* Th6Mn23-type Zr$_{6}$Fe$_{23}$ (#225): r2SCAN meta-GGA formation energy from the elements -0.13 eV/atom
* Sc3ZrN3 (I-43m): r2SCAN meta-GGA formation energy from the elements -1.83 eV/atom
* C2H8CdN4O8Re2S2 (P-1): r2SCAN+rVV10 formation energy from the elements -0.87 eV/atom
* intermetallic Sr$_{3}$Cu (#63): r2SCAN+rVV10 formation energy from the elements 0.04 eV/atom
* WOTe$_{7}$Cl$_{5}$ (#54): r2SCAN+rVV10 formation energy from the elements -0.68 eV/atom
* magnesium cobalt germanide (MgCo$_{2}$Ge) (#225): r2SCAN meta-GGA formation energy from the elements -0.03 eV/atom
* Ag$_{2}$PbSiF$_{8}$ (#10): r2SCAN meta-GGA formation energy from the elements -2.43 eV/atom
* Cs2RbCoCl6 (Fm-3m): r2SCAN+U+rVV10 formation energy from the elements -1.68 eV/atom
* ThCr2Si2-type KNi2Se2 (I4/mmm): r2SCAN meta-GGA formation energy from the elements -0.63 eV/atom
* scandium tin nitride (Sc$_{10}$Sn$_{4}$N$_{3}$) (#139): r2SCAN meta-GGA formation energy from the elements -1.24 eV/atom
* francium thallium indium fluoride (Fr$_{2}$TlInF$_{6}$) (#225): r2SCAN meta-GGA formation energy from the elements -2.75 eV/atom
* KBeTiTe3 (P21/m): r2SCAN+rVV10 formation energy from the elements -0.83 eV/atom
* HgSbI$_{3}$ (#148): r2SCAN+rVV10 formation energy from the elements -0.20 eV/atom
* C$_{11}$H$_{10}$N$_{2}$O$_{3}$ (#11): r2SCAN+rVV10 formation energy from the elements -0.18 eV/atom
* intermetallic Zr$_{2}$CuZn$_{3}$ (#194): r2SCAN meta-GGA formation energy from the elements -0.31 eV/atom
* intermetallic HfNbSn (#107): r2SCAN meta-GGA formation energy from the elements -0.26 eV/atom
* intermetallic Rb$_{2}$NaInBi$_{2}$ (#72): r2SCAN+rVV10 formation energy from the elements -0.53 eV/atom
* hafnium aluminum silicide (Hf$_{2}$Al$_{6}$Si) (#12): r2SCAN meta-GGA formation energy from the elements -0.29 eV/atom
* intermetallic SrYCu$_{10}$ (#47): r2SCAN meta-GGA formation energy from the elements -0.12 eV/atom
* magnesium zinc arsenide (Mg$_{2}$Zn$_{2}$As$_{3}$) (#12): r2SCAN meta-GGA formation energy from the elements -0.45 eV/atom
* ZrPd2Au (Pmmn): r2SCAN meta-GGA formation energy from the elements -0.74 eV/atom
* intermetallic CoPdZn$_{6}$ (#123): r2SCAN meta-GGA formation energy from the elements -0.18 eV/atom
* Cs2AgF8 (C2/m): r2SCAN meta-GGA formation energy from the elements -1.63 eV/atom
* sodium chromium rhodium sulfide (Na$_{4}$CrRh$_{3}$S$_{8}$) (#166): r2SCAN meta-GGA formation energy from the elements -1.01 eV/atom